Simulation summary

We ran DD-PBE0 on HSE06 geometries on an O vacancy adjacent to Hf-site Sc in ordered Hf0.5Zr0.5O2 [Pc] (polar orthorhombic phase, Hf and Zr in alternate (001) planes, charge +2, spin 1/2, on the O site with 2 Hf and 1 Zr at a mean 2.11 Å, about C1 symmetry) and found that its total spin-up minus spin-down population of the Hf atoms is 0.00 electrons, its total spin-up minus spin-down population of the O atoms is 1.04 electrons, its total spin-up minus spin-down population of the Sc atoms is -0.01 electrons and its total spin-up minus spin-down population of the Zr atoms is -0.03 electrons.
When Hf-site Sc adjacent to Hf-site Lu in monoclinic HfO2 (charge -1, spin 1/2, about C1 symmetry) is calculated with r2SCAN on HSE06 geometries (remark: this charge is never the stable one), the total spin-up minus spin-down population of the Hf atoms is -0.02 electrons, the total spin-up minus spin-down population of the Lu atoms is 0.01 electrons, the total spin-up minus spin-down population of the O atoms is 1.03 electrons and the total spin-up minus spin-down population of the Sc atoms is -0.01 electrons.